DFT results

compound & symmetry & method & result \\
\hline
δ-SrSiO3 & - & DFT-r2SCAN & electron occupation of the 3p subshell per silicon atom 0.9; normalized first moment of the occupied Si 3p projected density of states about the VBM -3.92 eV; electron occupation of the 2p subshell per oxygen atom 5.2; normalized first moment of the occupied O 2p projected density of states about the VBM -2.13 eV \\
CaLa2Sn9 & P4/mmm, tetragonal & DFT-r2SCAN & volume-normalized absorption cross section of a small nanosphere in water (400–700 nm) 13 μm²/μm³; volume-normalized absorption cross section of a small nanosphere in water (700–1350 nm) 2.3 μm²/μm³ \\
Ca3CuIrO6 & C2/c, monoclinic & DFT-HSE06 & maximum absolute local magnetic moment on Cu (atomic-sphere integration) 0.70 μB; maximum absolute local magnetic moment on Ir (atomic-sphere integration) 0.50 μB; maximum absolute local magnetic moment on O (atomic-sphere integration) 0.11 μB \\
YSc2As3 & Immm, orthorhombic & DFT-r2SCAN & mean atoms-in-molecules (AIM) basin volume for Y 14.9 Å^3; mean atoms-in-molecules (AIM) basin volume for Sc 11.4 Å^3; mean atoms-in-molecules (AIM) basin volume for As 31.3 Å^3 \\
K2CaCu2Br6 & C2/m, monoclinic & r2SCAN+rVV10 & principal EFG component V_zz at the K site -0.65 ×10²¹ V/m²; electric field gradient asymmetry η at the potassium nucleus 0.33; modulus of the potassium nuclear quadrupole coupling e²Qq/h 0.951 MHz; highest K NQR frequency 0.484 MHz; principal EFG component V_zz at the Ca site -0.81 ×10²¹ V/m²; electric field gradient asymmetry η at the calcium nucleus 0.93 \\
wolframite-type NaScW2O8 & - & r2SCAN shifted to the HSE06 gap & direct-transition absorption onset at α = 1 × 10⁴ cm⁻¹ 4.93 eV; calculated optical absorption onset relative to E_g 0.16 eV; direct-transition absorption onset at α = 10 × 10⁴ cm⁻¹ 5.07 eV; direct contribution to the absorption coefficient at 589 nm 0.00 per μm; ideal solar conversion efficiency of a 0.5 micron thick PV cell without phonon-assisted absorption 0.0 % \\
HfTi3Zn4 & P4/mmm, tetragonal & DFT-r2SCAN & net spin moment 0.00 μB/atom \\
Fe5Nb(PO4)6 & P1, triclinic & r2SCAN+U & G-modulus 49.2 GPa; Young's modulus E 132 GPa; Poisson ratio (ν) 0.34; mass density 3.52 g/cm^3; K 134 GPa; universal anisotropy index A^U 0.45 \\